* monoclinic Sn6AuNi (C2/m, No. 12): optPBE-vdW DOS within ~0.4 eV of E_F 0.509 states/eV per atom
* tetragonal Cu2AuPt9 (P4/mmm, No. 123), neutral platinum vacancy (site 4 of 4), 48-atom host supercell: PBEsol DOS within ~0.4 eV of E_F 0.930 states/eV per atom
* trigonal MnMg3N3 (P3, No. 143), neutral manganese vacancy, 42-atom host supercell: PBEsol+DMFT largest screened d-shell local moment in the paramagnetic phase 2.107 Bohr magnetons, largest unscreened (instantaneous) d-shell local moment 2.548 Bohr magnetons
* LaNi2In (P63/mmc), (11-20) surface, 11.0 Å film: PBEsol DOS within ~0.2 eV of E_F 0.700 states/eV per atom
* Hf10ZrTiSn4Ge2 (Imm2): PBEsol ΔH_f -0.54 eV atom⁻¹
* tetragonal Mg2KCsSb2 (P4mm, No. 99): BEEF-vdW bulk modulus 17 GPa
* tetragonal PdSrTe (I4_1md, No. 109), (110)-oriented surface, t_film = 4.7 Å: optB88-vdW IP 3.96 eV
* monoclinic Zn6S5Se (Pm, No. 6): HSE06 lattice parameter a 6.700 Å, unit cell dimension b 3.868 Å, lattice constant c 9.476 Å
* orthorhombic Mn6Ta5Hf (Cmmm, No. 65), (010)-oriented surface, t_film = 6.5 Å: PBEsol surface energy per unit area 3.23 J/m²
* tetragonal Al4Pt3IrSr2 (P-4m2, No. 115), neutral platinum vacancy (4-fold site), 30-site supercell, all Δμ = 0 relative to the elemental phases: PBEsol formation energy E_f 2.39 eV
* monoclinic NiSiO3 (C2/c, No. 15): HSE06 minimum distance between any two atoms 1.598 Å
* BaPbI (R-3m), sheet, 1 layer: r²SCAN+D3(BJ) ΔH_f -1.40 eV atom⁻¹
* orthorhombic Al3CuRu2 (Cmmm, No. 65), (010)-oriented surface, t_film = 18.7 Å: MACE-MPA-0 (machine-learned potential) surface energy per unit area 1.92 J/m²
* orthorhombic Al3Ga2P3Sb2 (Imm2, No. 44), neutral antisite phosphorus on the gallium sublattice, 30-site supercell, all Δμ = 0 relative to the elemental phases: r2SCAN formation energy E_f 2.56 eV
* rhombohedral ordered Zr0.5Ti0.5C (R-3m, No. 166), (11-20)-oriented surface, t_film = 9.5 Å: HSE06 WF 3.46 eV
* CuBiO3 (P21/c), (001) surface, 4.2 Å film: r2SCAN surface energy per unit area 0.38 J/m²